{"formula": "loss of one O atom from adsorbed CH3C(CH)O to the Ir(100) surface, leaving CH3CCH* and O*", "xc": "rev-vdW-DF2", "C–O distance in the transition state, breaking bond [Å]": 1.92, "TS imaginary mode frequency with a frozen slab (absolute value) [1/cm]": 381, "net charge on the adsorbate at the saddle point (Bader partitioning) [e]": -0.82, "ZPE correction to E_a,fwd [eV]": -0.08}